Simulation summary

compound, space group, system, method, result
Pt5SSe8Te, P3m1, "neutral selenium-site vacancy (site 8 of 8), supercell of 45 atoms", r2SCAN+D3(BJ)+SOC, density of states within about 0.4 eV of the Fermi energy 0.236 states/eV per atom
NbMoSe4, -, two-dimensional (2D) nanosheet, PBEsol, density of states within about 0.4 eV of the Fermi energy 0.609 states/eV per atom
LaIrPdAs2, P4/nmm, "zirconium atom occupying a lanthanum lattice site, 1/8 substitution", r2SCAN, density of states within about 0.4 eV of the Fermi energy 0.399 states/eV per atom
NbFeCo4, F-43m, "neutral niobium-site vacancy, supercell of 24 atoms", N12, density of states within about 0.4 eV of the Fermi energy 1.319 states/eV per atom; spin polarization P close to the Fermi level -53.80 %; net spin magnetization integrated over the cell 29.77 μB; maximum spin magnetic moment on a single atom 2.665 μB
Pt6Ga8Ge, R-3, -, HSE06, density of states within about 0.4 eV of the Fermi energy 0.174 states/eV per atom
Cu17In2, R-3m, -, r2SCAN+rVV10, density of states within about 0.4 eV of the Fermi energy 0.333 states/eV per atom
NaCl-type indium monophosphide, -, "tungsten atom occupying an indium lattice site, 25% W substitution", HSE06, density of states within about 0.4 eV of the Fermi energy 0.474 states/eV per atom
Hf3Co4Ge4, C2/m, "titanium atom occupying a hafnium lattice site (6-fold site), 1/9 substitution", r2SCAN+SOC, density of states within about 0.4 eV of the Fermi energy 0.646 states/eV per atom